Within PET-OMat-S (machine-learned potential), CsRbSn$_{2}$Br$_{6}$ (#123) is found to have a formation energy from the elements of -1.3 eV/atom. Within PBEsol, Co$_{5}$O$_{8}$ (#216) is found to have a formation energy from the elements of -1.0 eV/atom. CdTiO$_{2}$S (#123) was studied in PBE, where its formation energy from the elements equals -1.7 eV/atom. Pb$_{2}$HgSe$_{3}$ (#164) was studied in PBE, where its formation energy from the elements equals -0.2 eV/atom. Li$_{2}$CdSiSe$_{4}$ (#82) was studied in MACE-MPA-0 (machine-learned potential), where its formation energy from the elements equals -0.8 eV/atom. PtCu$_{6}$ (#166) was studied in PET-OMat-S (machine-learned potential), where its formation energy from the elements equals 0.0 eV/atom. Pb2HfSnO6 (Pmm2) was studied in PBE (remark: doubtful: it includes the strain energy of another functional's geometry), where its formation energy from the elements equals -1.9 eV/atom. TlGaTeSe (#127) was studied in PBEsol, where its formation energy from the elements equals -0.4 eV/atom. Within PBE+U, Eu$_{3}$BiSb$_{5}$ (#11) is found to have a formation energy from the elements of -0.7 eV/atom. Within MACE-MPA-0 (machine-learned potential), ZrSn$_{2}$PtSe$_{8}$ (#12) is found to have a formation energy from the elements of -0.6 eV/atom. KLaRu$_{2}$O$_{6}$ (#123) was studied in SevenNet-l3i5 (machine-learned potential), where its formation energy from the elements equals -1.7 eV/atom. Within MACE-MPA-0 (machine-learned potential), YIn$_{2}$GaSb$_{4}$ (#25) is found to have a formation energy from the elements of -0.2 eV/atom. Within WC, zinc-blende GaP (#216) (remark: doubtful: it includes the strain energy of another functional's geometry) is found to have a formation energy from the elements of -0.4 eV/atom. Experimentally, it has a formation enthalpy of -24.4 kcal/mol (sphalerite, 298 K, dissociation pressure). Within PET-OMAD-S (machine-learned potential), Ag$_{3}$In$_{4}$ (#139) is found to have a formation energy from the elements of 0.0 eV/atom. NaCrS$_{2}$O$_{8}$ (#12) was studied in PBE+U, where its formation energy from the elements equals -2.1 eV/atom. Li$_{2}$GeO$_{3}$ (#36) was studied in LDA (remark: doubtful: it includes the strain energy of another functional's geometry), where its formation energy from the elements equals -2.2 eV/atom. Within LDA, Hg4SeTe3 (P-43m) (remark: doubtful: it includes the strain energy of another functional's geometry) is found to have a formation energy from the elements of -0.1 eV/atom. Within PBE, Ba$_{2}$TiSnO$_{6}$ (#123) is found to have a formation energy from the elements of -2.6 eV/atom. InPbS$_{2}$ (#123) was studied in revPBE+D3(BJ), where its formation energy from the elements equals -0.6 eV/atom. Within PBE, anticotunnite Rb$_{2}$S is found to have a formation energy from the elements of -1.0 eV/atom. When Rb2S (Fm-3m) is measured, the formation enthalpy is -83.2 kcal/mol (298 K). KAs2 (Fd-3m) was studied in LAK (remark: doubtful), where its formation energy from the elements equals -0.1 eV/atom. When KAs2 (phase not stated) is measured, the formation enthalpy is -127.2 kJ/mol (298 K). Within SevenNet-l3i5 (machine-learned potential), IrH$_{3}$ (#167) is found to have a formation energy from the elements of 0.3 eV/atom. Within PBEsol, TaRuN (#129) is found to have a formation energy from the elements of -0.7 eV/atom. Within PET-OMat-S (machine-learned potential), FePdNi$_{2}$ (#25) is found to have a formation energy from the elements of -0.1 eV/atom.